Relaxed structures from a DFT study of these cases:
- imidazole adsorbed on bare Ru(0001)
- the reaction imidazole → C3H3N2* + H* (by C-H scission) on bare Ru(0001)
- the reaction imidazole → N2C3H3* + H* (by N-H scission) on bare Ru(0001)

They can include metastable forms and reference structures, such as a clean host or a free molecule. Learned potentials proposed many of the starting structures, and made any amorphous part.

A slab (C3H4N2Ru64), relaxed in r2SCAN+rVV10 with the first 32 atoms held:
73
Lattice="10.788 0 0 -5.394 9.3427 0 0 0 25" pbc="T T F"
Ru 0 1.557 6
Ru 2.697 1.557 6
Ru 5.394 1.557 6
Ru 8.091 1.557 6
Ru -1.348 3.893 6
Ru 1.348 3.893 6
Ru 4.045 3.893 6
Ru 6.743 3.893 6
Ru -2.697 6.228 6
Ru 0 6.228 6
Ru 2.697 6.228 6
Ru 5.394 6.228 6
Ru -4.045 8.564 6
Ru -1.348 8.564 6
Ru 1.348 8.564 6
Ru 4.045 8.564 6
Ru 1.348 0.779 8.126
Ru 4.045 0.779 8.126
Ru 6.743 0.779 8.126
Ru 9.44 0.779 8.126
Ru 0 3.114 8.126
Ru 2.697 3.114 8.126
Ru 5.394 3.114 8.126
Ru 8.091 3.114 8.126
Ru -1.348 5.45 8.126
Ru 1.348 5.45 8.126
Ru 4.045 5.45 8.126
Ru 6.743 5.45 8.126
Ru -2.697 7.786 8.126
Ru 0 7.786 8.126
Ru 2.697 7.786 8.126
Ru 5.394 7.786 8.126
Ru 0.002 1.556 10.245
Ru 8.089 1.555 10.243
Ru -1.342 3.896 10.236
Ru 6.725 3.902 10.245
Ru -0.003 6.222 10.25
Ru -1.35 8.564 10.249
Ru 1.35 8.57 10.249
Ru 2.69 1.556 10.257
Ru 5.399 1.556 10.253
Ru 1.346 3.895 10.252
Ru 4.045 3.888 10.256
Ru -2.693 6.226 10.256
Ru 2.691 6.233 10.256
Ru 5.4 6.235 10.261
Ru -4.047 8.569 10.258
Ru 4.038 8.562 10.256
Ru 1.38 0.772 12.294
Ru 4.057 0.78 12.298
Ru 6.7 0.765 12.299
Ru 2.721 3.125 12.293
Ru 5.372 3.114 12.297
Ru 8.071 3.138 12.306
Ru -1.352 5.484 12.295
Ru 1.363 5.467 12.297
Ru 4.047 5.451 12.3
Ru 6.736 5.464 12.297
Ru -2.694 7.781 12.301
Ru -0.001 7.788 12.299
Ru 2.68 7.752 12.296
Ru 5.399 7.757 12.298
Ru 9.446 0.73 12.399
Ru 0.033 3.129 12.439
C 8.695 1.438 14.352
C 0.015 2.184 14.439
N 8.603 2.883 14.38
C -0.807 3.357 14.419
N 9.988 1.016 14.452
H 7.88 0.882 14.802
H 0.988 2.117 14.909
H 7.954 3.288 15.048
H -0.629 4.275 14.966

A slab (C3H4N2Ru64), relaxed in r2SCAN+rVV10 with the first 32 atoms held:
73
Lattice="10.788 0 0 -5.394 9.3427 0 0 0 25" pbc="T T F"
Ru 0 1.557 6
Ru 2.697 1.557 6
Ru 5.394 1.557 6
Ru 8.091 1.557 6
Ru -1.348 3.893 6
Ru 1.348 3.893 6
Ru 4.045 3.893 6
Ru 6.743 3.893 6
Ru -2.697 6.228 6
Ru 0 6.228 6
Ru 2.697 6.228 6
Ru 5.394 6.228 6
Ru -4.045 8.564 6
Ru -1.348 8.564 6
Ru 1.348 8.564 6
Ru 4.045 8.564 6
Ru 1.348 0.779 8.126
Ru 4.045 0.779 8.126
Ru 6.743 0.779 8.126
Ru 9.44 0.779 8.126
Ru 0 3.114 8.126
Ru 2.697 3.114 8.126
Ru 5.394 3.114 8.126
Ru 8.091 3.114 8.126
Ru -1.348 5.45 8.126
Ru 1.348 5.45 8.126
Ru 4.045 5.45 8.126
Ru 6.743 5.45 8.126
Ru -2.697 7.786 8.126
Ru 0 7.786 8.126
Ru 2.697 7.786 8.126
Ru 5.394 7.786 8.126
Ru 1.346 3.893 10.248
Ru 6.742 3.894 10.246
Ru -1.349 8.567 10.247
Ru 4.044 8.567 10.245
Ru -0.003 1.558 10.258
Ru 2.696 1.557 10.258
Ru 5.393 1.557 10.253
Ru 8.087 1.557 10.257
Ru -1.352 3.895 10.257
Ru 4.044 3.893 10.254
Ru -2.7 6.231 10.253
Ru -0.003 6.23 10.258
Ru 2.694 6.23 10.253
Ru 5.393 6.231 10.252
Ru -4.047 8.563 10.253
Ru 1.347 8.568 10.251
Ru 1.345 0.777 12.307
Ru 4.015 0.783 12.297
Ru 9.463 0.785 12.296
Ru -0.007 3.114 12.303
Ru 2.698 3.114 12.303
Ru 5.373 3.141 12.29
Ru 8.104 3.137 12.297
Ru 6.737 5.447 12.306
Ru -1.355 5.454 12.306
Ru 1.346 5.455 12.304
Ru 4.044 5.455 12.305
Ru -2.694 7.791 12.306
Ru -0.013 7.763 12.296
Ru 2.708 7.758 12.287
Ru 5.385 7.789 12.307
Ru 6.74 0.783 12.374
N 6.736 0.77 14.511
H 2.3 8.244 14.947
H 5.778 2.64 14.966
C 1.835 9.158 15.286
C 6.239 1.744 15.352
N 7.066 0.145 16.583
C 6.438 1.365 16.645
H 1.964 8.924 17.362
H 6.197 1.844 17.577

A slab (C3H4N2Ru64), relaxed in r2SCAN+rVV10 with the first 32 atoms held:
73
Lattice="10.788 0 0 -5.394 9.3427 0 0 0 25" pbc="T T F"
Ru 0 1.557 6
Ru 2.697 1.557 6
Ru 5.394 1.557 6
Ru 8.091 1.557 6
Ru -1.348 3.893 6
Ru 1.348 3.893 6
Ru 4.045 3.893 6
Ru 6.743 3.893 6
Ru -2.697 6.228 6
Ru 0 6.228 6
Ru 2.697 6.228 6
Ru 5.394 6.228 6
Ru -4.045 8.564 6
Ru -1.348 8.564 6
Ru 1.348 8.564 6
Ru 4.045 8.564 6
Ru 1.348 0.779 8.126
Ru 4.045 0.779 8.126
Ru 6.743 0.779 8.126
Ru 9.44 0.779 8.126
Ru 0 3.114 8.126
Ru 2.697 3.114 8.126
Ru 5.394 3.114 8.126
Ru 8.091 3.114 8.126
Ru -1.348 5.45 8.126
Ru 1.348 5.45 8.126
Ru 4.045 5.45 8.126
Ru 6.743 5.45 8.126
Ru -2.697 7.786 8.126
Ru 0 7.786 8.126
Ru 2.697 7.786 8.126
Ru 5.394 7.786 8.126
Ru -0.002 1.558 10.247
Ru 5.392 1.558 10.248
Ru -2.698 6.231 10.246
Ru 2.695 6.232 10.246
Ru 2.694 1.559 10.256
Ru 8.09 1.558 10.256
Ru -1.349 3.895 10.253
Ru 1.345 3.894 10.252
Ru 4.043 3.894 10.255
Ru 6.74 3.895 10.255
Ru -0.002 6.228 10.254
Ru 5.392 6.232 10.251
Ru -4.049 8.564 10.255
Ru -1.351 8.564 10.258
Ru 1.347 8.564 10.258
Ru 4.044 8.565 10.255
Ru 1.366 0.803 12.294
Ru 4.039 0.78 12.303
Ru 6.743 0.781 12.303
Ru 9.415 0.804 12.294
Ru -0.002 3.112 12.306
Ru 2.69 3.119 12.306
Ru 5.392 3.12 12.304
Ru 8.089 3.119 12.306
Ru 4.028 5.425 12.291
Ru 6.753 5.425 12.291
Ru -1.357 5.454 12.306
Ru 1.352 5.453 12.306
Ru -2.674 7.792 12.297
Ru -0.004 7.782 12.306
Ru 2.667 7.791 12.298
Ru 5.39 7.791 12.37
N 5.391 7.773 14.506
H 5.395 5.673 14.927
H -0.006 0.529 14.962
C 5.394 6.695 15.277
C 5.39 8.864 15.349
N 5.397 7.06 16.574
C 5.394 8.431 16.642
H 5.401 6.422 17.352
H 5.396 8.964 17.576

A slab (C3H4N2Ru64), relaxed in r2SCAN+rVV10 with the first 32 atoms held:
73
Lattice="10.788 0 0 -5.394 9.3427 0 0 0 25" pbc="T T F"
Ru 0 1.557 6
Ru 2.697 1.557 6
Ru 5.394 1.557 6
Ru 8.091 1.557 6
Ru -1.348 3.893 6
Ru 1.348 3.893 6
Ru 4.045 3.893 6
Ru 6.743 3.893 6
Ru -2.697 6.228 6
Ru 0 6.228 6
Ru 2.697 6.228 6
Ru 5.394 6.228 6
Ru -4.045 8.564 6
Ru -1.348 8.564 6
Ru 1.348 8.564 6
Ru 4.045 8.564 6
Ru 1.348 0.779 8.126
Ru 4.045 0.779 8.126
Ru 6.743 0.779 8.126
Ru 9.44 0.779 8.126
Ru 0 3.114 8.126
Ru 2.697 3.114 8.126
Ru 5.394 3.114 8.126
Ru 8.091 3.114 8.126
Ru -1.348 5.45 8.126
Ru 1.348 5.45 8.126
Ru 4.045 5.45 8.126
Ru 6.743 5.45 8.126
Ru -2.697 7.786 8.126
Ru 0 7.786 8.126
Ru 2.697 7.786 8.126
Ru 5.394 7.786 8.126
Ru -0.007 1.557 10.219
Ru 2.712 1.578 10.224
Ru -4.051 8.55 10.245
Ru -1.352 8.569 10.244
Ru 1.353 8.569 10.245
Ru 4.055 8.555 10.249
Ru 5.391 1.558 10.252
Ru 8.088 1.569 10.252
Ru -1.338 3.893 10.263
Ru 1.342 3.896 10.258
Ru 4.051 3.909 10.261
Ru 6.743 3.907 10.268
Ru -2.696 6.233 10.257
Ru -0.003 6.229 10.25
Ru 2.694 6.235 10.266
Ru 5.393 6.237 10.26
Ru 1.394 0.793 12.262
Ru 4.049 0.782 12.288
Ru 6.679 0.785 12.287
Ru 5.39 3.111 12.303
Ru 8.054 3.138 12.302
Ru 2.732 3.15 12.29
Ru -1.355 5.468 12.306
Ru 1.339 5.459 12.303
Ru 4.034 5.462 12.308
Ru 6.733 5.479 12.303
Ru -2.658 7.765 12.298
Ru -0.005 7.792 12.302
Ru 2.657 7.755 12.294
Ru 9.323 0.809 12.386
Ru 0.033 3.094 12.372
Ru 5.423 7.791 12.418
N 5.302 9.141 14.194
C 0.822 0.901 14.254
C 9.415 0.274 14.441
C 9.428 1.704 14.402
N 0.019 2.149 14.403
H 3.255 8.96 14.835
H 8.69 2.356 14.854
H 1.616 0.8 14.993
H 0.284 2.743 15.185

A slab (C3H4N2Ru64), relaxed in r2SCAN+rVV10 with the first 32 atoms held:
73
Lattice="10.788 0 0 -5.394 9.3427 0 0 0 25" pbc="T T F"
Ru 0 1.557 6
Ru 2.697 1.557 6
Ru 5.394 1.557 6
Ru 8.091 1.557 6
Ru -1.348 3.893 6
Ru 1.348 3.893 6
Ru 4.045 3.893 6
Ru 6.743 3.893 6
Ru -2.697 6.228 6
Ru 0 6.228 6
Ru 2.697 6.228 6
Ru 5.394 6.228 6
Ru -4.045 8.564 6
Ru -1.348 8.564 6
Ru 1.348 8.564 6
Ru 4.045 8.564 6
Ru 1.348 0.779 8.126
Ru 4.045 0.779 8.126
Ru 6.743 0.779 8.126
Ru 9.44 0.779 8.126
Ru 0 3.114 8.126
Ru 2.697 3.114 8.126
Ru 5.394 3.114 8.126
Ru 8.091 3.114 8.126
Ru -1.348 5.45 8.126
Ru 1.348 5.45 8.126
Ru 4.045 5.45 8.126
Ru 6.743 5.45 8.126
Ru -2.697 7.786 8.126
Ru 0 7.786 8.126
Ru 2.697 7.786 8.126
Ru 5.394 7.786 8.126
Ru -0.009 1.562 10.249
Ru 8.09 1.558 10.236
Ru -1.348 3.888 10.244
Ru 1.352 3.897 10.247
Ru -0.001 6.225 10.244
Ru -4.046 8.561 10.247
Ru -1.351 8.565 10.244
Ru 1.353 8.568 10.246
Ru 4.04 8.572 10.243
Ru 2.703 1.558 10.251
Ru 5.391 1.554 10.258
Ru 4.044 3.893 10.262
Ru 6.741 3.894 10.263
Ru -2.693 6.23 10.262
Ru 2.693 6.233 10.261
Ru 5.393 6.226 10.261
Ru 1.36 0.742 12.313
Ru 4.077 0.77 12.299
Ru 6.72 0.769 12.296
Ru 2.73 3.144 12.302
Ru 5.381 3.109 12.303
Ru 8.055 3.117 12.287
Ru -1.358 5.471 12.296
Ru 1.359 5.492 12.294
Ru 4.039 5.451 12.305
Ru 6.745 5.453 12.301
Ru 5.378 7.748 12.285
Ru -2.681 7.771 12.295
Ru -0.008 7.788 12.304
Ru 2.681 7.778 12.299
Ru 9.441 0.762 12.445
Ru -0.001 3.15 12.373
C 0.902 2.374 14.335
C 10.248 0.572 14.447
N 0.874 0.937 14.392
C 9.537 1.815 14.458
N -0.348 2.907 14.461
H 1.773 2.88 14.74
H 8.559 1.974 14.892
H 1.51 0.479 15.037
H 4.607 9.031 15.019

A slab (C3H4N2Ru64), relaxed in r2SCAN+rVV10 with the first 32 atoms held:
73
Lattice="10.788 0 0 -5.394 9.3427 0 0 0 25" pbc="T T F"
Ru 0 1.557 6
Ru 2.697 1.557 6
Ru 5.394 1.557 6
Ru 8.091 1.557 6
Ru -1.348 3.893 6
Ru 1.348 3.893 6
Ru 4.045 3.893 6
Ru 6.743 3.893 6
Ru -2.697 6.228 6
Ru 0 6.228 6
Ru 2.697 6.228 6
Ru 5.394 6.228 6
Ru -4.045 8.564 6
Ru -1.348 8.564 6
Ru 1.348 8.564 6
Ru 4.045 8.564 6
Ru 1.348 0.779 8.126
Ru 4.045 0.779 8.126
Ru 6.743 0.779 8.126
Ru 9.44 0.779 8.126
Ru 0 3.114 8.126
Ru 2.697 3.114 8.126
Ru 5.394 3.114 8.126
Ru 8.091 3.114 8.126
Ru -1.348 5.45 8.126
Ru 1.348 5.45 8.126
Ru 4.045 5.45 8.126
Ru 6.743 5.45 8.126
Ru -2.697 7.786 8.126
Ru 0 7.786 8.126
Ru 2.697 7.786 8.126
Ru 5.394 7.786 8.126
Ru -2.701 6.226 10.244
Ru 2.692 6.231 10.246
Ru 5.397 6.231 10.246
Ru 1.359 8.573 10.246
Ru 0.003 1.565 10.257
Ru 2.698 1.553 10.251
Ru 5.39 1.556 10.253
Ru 8.088 1.566 10.257
Ru -1.35 3.889 10.259
Ru 1.347 3.9 10.257
Ru 4.042 3.895 10.25
Ru 6.74 3.895 10.252
Ru -0.001 6.23 10.252
Ru -4.047 8.566 10.252
Ru -1.349 8.56 10.252
Ru 4.046 8.561 10.264
Ru 1.33 0.8 12.292
Ru 4.038 0.826 12.296
Ru 6.76 0.81 12.292
Ru 9.438 0.78 12.303
Ru 0.004 3.117 12.304
Ru 2.696 3.117 12.306
Ru 5.389 3.119 12.303
Ru 8.081 3.113 12.304
Ru -1.369 5.427 12.327
Ru 1.369 5.427 12.296
Ru 6.695 5.426 12.293
Ru 4.041 5.456 12.303
Ru 0.043 7.802 12.326
Ru 2.719 7.789 12.296
Ru 5.375 7.788 12.298
Ru -2.739 7.786 12.388
C -1.555 6.944 14.197
H -1.55 5.844 14.381
N -0.34 7.634 14.438
C -2.654 7.791 14.593
C -0.684 8.815 14.944
H -3.579 7.463 15.044
H 5.413 0.255 15.192
N -2.004 8.92 15.155
H 2.922 0.438 15.399

A slab (C3H4N2Ru64), relaxed in r2SCAN+rVV10 with the first 32 atoms held:
73
Lattice="10.788 0 0 -5.394 9.3427 0 0 0 25" pbc="T T F"
Ru 0 1.557 6
Ru 2.697 1.557 6
Ru 5.394 1.557 6
Ru 8.091 1.557 6
Ru -1.348 3.893 6
Ru 1.348 3.893 6
Ru 4.045 3.893 6
Ru 6.743 3.893 6
Ru -2.697 6.228 6
Ru 0 6.228 6
Ru 2.697 6.228 6
Ru 5.394 6.228 6
Ru -4.045 8.564 6
Ru -1.348 8.564 6
Ru 1.348 8.564 6
Ru 4.045 8.564 6
Ru 1.348 0.779 8.126
Ru 4.045 0.779 8.126
Ru 6.743 0.779 8.126
Ru 9.44 0.779 8.126
Ru 0 3.114 8.126
Ru 2.697 3.114 8.126
Ru 5.394 3.114 8.126
Ru 8.091 3.114 8.126
Ru -1.348 5.45 8.126
Ru 1.348 5.45 8.126
Ru 4.045 5.45 8.126
Ru 6.743 5.45 8.126
Ru -2.697 7.786 8.126
Ru 0 7.786 8.126
Ru 2.697 7.786 8.126
Ru 5.394 7.786 8.126
Ru -0.006 1.565 10.247
Ru 5.383 1.56 10.248
Ru 8.094 1.561 10.25
Ru 6.737 3.895 10.248
Ru -2.701 6.228 10.244
Ru -0.001 6.228 10.245
Ru -4.042 8.57 10.244
Ru 4.043 8.571 10.241
Ru 2.697 1.561 10.252
Ru -1.351 3.89 10.253
Ru 1.346 3.897 10.255
Ru 4.04 3.896 10.257
Ru 2.687 6.23 10.256
Ru 5.397 6.227 10.253
Ru -1.353 8.562 10.255
Ru 1.347 8.565 10.252
Ru 1.38 0.795 12.292
Ru 4.036 0.774 12.299
Ru 6.685 0.805 12.284
Ru 0.005 3.124 12.323
Ru 2.688 3.119 12.305
Ru 5.386 3.119 12.3
Ru 8.07 3.127 12.319
Ru 1.332 5.433 12.3
Ru 4.038 5.413 12.292
Ru 6.755 5.428 12.291
Ru -1.355 5.464 12.305
Ru -2.684 7.783 12.291
Ru -0.027 7.787 12.291
Ru 5.443 7.772 12.324
Ru 9.407 0.768 12.419
Ru 2.646 7.783 12.352
H 9.443 2.323 13.408
C 3.77 8.807 13.991
N 4.89 8.02 14.35
C 2.678 8.284 14.722
H 1.724 8.727 14.956
C 4.512 7.145 15.261
N 3.213 7.299 15.56
H 5.14 6.377 15.688
H 2.687 6.715 16.19

A slab (C3H4N2Ru64), relaxed in r2SCAN+rVV10 with the first 32 atoms held:
73
Lattice="10.788 0 0 -5.394 9.3427 0 0 0 25" pbc="T T F"
Ru 0 1.557 6
Ru 2.697 1.557 6
Ru 5.394 1.557 6
Ru 8.091 1.557 6
Ru -1.348 3.893 6
Ru 1.348 3.893 6
Ru 4.045 3.893 6
Ru 6.743 3.893 6
Ru -2.697 6.228 6
Ru 0 6.228 6
Ru 2.697 6.228 6
Ru 5.394 6.228 6
Ru -4.045 8.564 6
Ru -1.348 8.564 6
Ru 1.348 8.564 6
Ru 4.045 8.564 6
Ru 1.348 0.779 8.126
Ru 4.045 0.779 8.126
Ru 6.743 0.779 8.126
Ru 9.44 0.779 8.126
Ru 0 3.114 8.126
Ru 2.697 3.114 8.126
Ru 5.394 3.114 8.126
Ru 8.091 3.114 8.126
Ru -1.348 5.45 8.126
Ru 1.348 5.45 8.126
Ru 4.045 5.45 8.126
Ru 6.743 5.45 8.126
Ru -2.697 7.786 8.126
Ru 0 7.786 8.126
Ru 2.697 7.786 8.126
Ru 5.394 7.786 8.126
Ru 5.392 1.559 10.244
Ru -1.351 3.89 10.249
Ru 1.354 3.899 10.246
Ru 6.738 3.896 10.24
Ru -2.704 6.227 10.249
Ru -0.002 6.231 10.249
Ru -1.352 8.572 10.25
Ru 1.35 8.567 10.243
Ru 4.047 8.56 10.249
Ru -0.001 1.557 10.265
Ru 2.697 1.561 10.261
Ru 8.084 1.563 10.271
Ru 4.041 3.895 10.252
Ru 2.695 6.226 10.251
Ru 5.392 6.227 10.264
Ru -4.049 8.565 10.26
Ru 1.363 0.774 12.304
Ru 4.03 0.819 12.293
Ru 6.738 0.794 12.297
Ru 9.432 0.766 12.321
Ru 0.022 3.076 12.303
Ru 2.707 3.104 12.299
Ru 5.393 3.112 12.304
Ru 8.06 3.105 12.317
Ru -1.374 5.422 12.317
Ru 4.057 5.443 12.3
Ru 6.705 5.443 12.296
Ru -2.737 7.808 12.299
Ru 0.019 7.83 12.316
Ru 2.737 7.799 12.283
Ru 5.395 7.784 12.302
Ru 1.341 5.457 12.38
H 9.447 2.315 13.382
N -1.029 5.512 14.426
C -1.084 6.876 14.355
N 0.125 7.514 14.43
C 0.351 5.232 14.496
C 1.056 6.459 14.497
H -2.014 7.412 14.558
H 0.678 4.277 14.882
H 2.049 6.654 14.877
